TcTlCsFCl5 (Imm2)
functional: PET-MAD-S 1.6 (machine-learned potential)
remark: doubtful: the cell and its end members may not have kept one structure
alloy formation enthalpy from the I4mm parent compounds Cs2TcFCl5 and Tl2TcFCl5: 5.746 meV atom⁻¹